Computed values

With r2SCAN shifted to the HSE06 gap, we obtain for Ca2(Cl2)(SO4)2 (#12) a photon energy at which the direct absorption coefficient reaches 1 μm⁻¹ of 4.23 eV, a calculated absorption onset relative to the band gap of 0.34 eV, a photon energy at which the direct absorption coefficient reaches 10 μm⁻¹ of 8.99 eV, a direct optical absorption coefficient α at λ = 589 nm of 0.00 per μm and a photovoltaic efficiency limit of a 0.5 μm film from direct optical transitions of 0.0 %.
Calculations on C5H6N4OS (C2/c) with r2SCAN+rVV10 shifted to the HSE06 gap yield a photon energy at which the direct absorption coefficient reaches 1 μm⁻¹ of 3.41 eV, a calculated absorption onset relative to the band gap of 0.10 eV, a photon energy at which the direct absorption coefficient reaches 10 μm⁻¹ of 3.56 eV, a direct optical absorption coefficient α at λ = 589 nm of 0.00 per μm and a photovoltaic efficiency limit of a 0.5 μm film from direct optical transitions of 1.6 %.
With r2SCAN+rVV10 shifted to the HSE06 gap, we obtain for KSr2SbCl8 (P2/m) a photon energy at which the direct absorption coefficient reaches 1 μm⁻¹ of 3.92 eV, a calculated absorption onset relative to the band gap of 0.00 eV, a photon energy at which the direct absorption coefficient reaches 10 μm⁻¹ of 4.16 eV, a direct optical absorption coefficient α at λ = 589 nm of 0.00 per μm and a photovoltaic efficiency limit of a 0.5 μm film from direct optical transitions of 0.1 %.
Calculations on K2PmInCl6 (#146) with r2SCAN+rVV10 shifted to the HSE06 gap (remark: 4f levels left out) yield a photon energy at which the direct absorption coefficient reaches 1 μm⁻¹ of 4.48 eV, a calculated absorption onset relative to the band gap of 0.04 eV, a photon energy at which the direct absorption coefficient reaches 10 μm⁻¹ of 4.53 eV, a direct optical absorption coefficient α at λ = 589 nm of 0.00 per μm and a photovoltaic efficiency limit of a 0.5 μm film from direct optical transitions of 0.0 %.
Calculations on KPbBiBr6 (#163) with r2SCAN+rVV10 shifted to the HSE06 gap yield a photon energy at which the direct absorption coefficient reaches 1 μm⁻¹ of 4.01 eV, a calculated absorption onset relative to the band gap of 0.23 eV, a photon energy at which the direct absorption coefficient reaches 10 μm⁻¹ of 4.37 eV, a direct optical absorption coefficient α at λ = 589 nm of 0.00 per μm and a photovoltaic efficiency limit of a 0.5 μm film from direct optical transitions of 0.0 %.
With r2SCAN shifted to the HSE06 gap, we obtain for CaPbSiO5 (#15) a photon energy at which the direct absorption coefficient reaches 1 μm⁻¹ of 3.94 eV, a calculated absorption onset relative to the band gap of 0.61 eV, a photon energy at which the direct absorption coefficient reaches 10 μm⁻¹ of 4.50 eV, a direct optical absorption coefficient α at λ = 589 nm of 0.00 per μm and a photovoltaic efficiency limit of a 0.5 μm film from direct optical transitions of 0.1 %.
Calculations on GaCr2VO6 (#146) with r2SCAN+U shifted to the HSE06 gap yield a photon energy at which the direct absorption coefficient reaches 1 μm⁻¹ of 3.11 eV, a calculated absorption onset relative to the band gap of 0.04 eV, a photon energy at which the direct absorption coefficient reaches 10 μm⁻¹ of 3.96 eV, a direct optical absorption coefficient α at λ = 589 nm of 0.00 per μm and a photovoltaic efficiency limit of a 0.5 μm film from direct optical transitions of 1.5 %.
With r2SCAN+U shifted to the HSE06 gap, we obtain for BaMn(PO4)2 (#12) a photon energy at which the direct absorption coefficient reaches 1 μm⁻¹ of 3.56 eV, a calculated absorption onset relative to the band gap of 0.17 eV, a photon energy at which the direct absorption coefficient reaches 10 μm⁻¹ of 3.85 eV, a direct optical absorption coefficient α at λ = 589 nm of 0.00 per μm and a photovoltaic efficiency limit of a 0.5 μm film from direct optical transitions of 1.0 %.
With r2SCAN shifted to the HSE06 gap, we obtain for K4BiNp3O12 (#12) a photon energy at which the direct absorption coefficient reaches 1 μm⁻¹ of 2.86 eV, a calculated absorption onset relative to the band gap of 0.05 eV, a photon energy at which the direct absorption coefficient reaches 10 μm⁻¹ of 3.15 eV, a direct optical absorption coefficient α at λ = 589 nm of 0.00 per μm and a photovoltaic efficiency limit of a 0.5 μm film from direct optical transitions of 6.1 %.
Calculations on Ba6PtO5 (#12) with r2SCAN shifted to the HSE06 gap yield a photon energy at which the direct absorption coefficient reaches 1 μm⁻¹ of 3.03 eV, a calculated absorption onset relative to the band gap of 0.07 eV, a photon energy at which the direct absorption coefficient reaches 10 μm⁻¹ of 3.24 eV, a direct optical absorption coefficient α at λ = 589 nm of 0.00 per μm and a photovoltaic efficiency limit of a 0.5 μm film from direct optical transitions of 4.1 %.
With r2SCAN shifted to the HSE06 gap, we obtain for K3Ba2PaO6 (#12) a photon energy at which the direct absorption coefficient reaches 1 μm⁻¹ of 5.05 eV, a calculated absorption onset relative to the band gap of 0.17 eV, a photon energy at which the direct absorption coefficient reaches 10 μm⁻¹ of 5.76 eV, a direct optical absorption coefficient α at λ = 589 nm of 0.00 per μm and a photovoltaic efficiency limit of a 0.5 μm film from direct optical transitions of 0.0 %.
With r2SCAN shifted to the HSE06 gap, we obtain for Rb3SrCd2F9 (P-3m1) a photon energy at which the direct absorption coefficient reaches 1 μm⁻¹ of 6.96 eV, a calculated absorption onset relative to the band gap of 0.79 eV, a photon energy at which the direct absorption coefficient reaches 10 μm⁻¹ of 7.72 eV, a direct optical absorption coefficient α at λ = 589 nm of 0.00 per μm and a photovoltaic efficiency limit of a 0.5 μm film from direct optical transitions of 0.0 %.